* bixbyite In2O3 in Ia-3, Be on In's site, on the In site with 6 O neighbours at a mean 2.19 Å, net spin 2 μB at charge +1 and 1 μB at charge 0: HSE06 (remark: the same atoms are lower as another defect; such values missed their lab check) energy of the effective phonon mode at charge +1, 1D configuration coordinate for the +1/0 transition 27 meV, Franck–Condon energy E_FC in final charge state 0, from the ground-state geometry of initial charge state +1 1.11 eV, Huang–Rhys factor for lattice relaxation after the charge-state change +1 → 0, evaluated in charge state 0 32, energy of the effective phonon mode at charge 0, 1D configuration coordinate for the +1/0 transition 31 meV